First-principles data

HSE06 gives monoclinic VHfO4 (C2/m, #12) a highest spin magnetic moment among all atomic sites of 1.008 Bohr magnetons.